First-principles data

1. TiHfSr$_2$O$_6$ in I4/m: PBE E$_{form}$ -3.3 eV/atom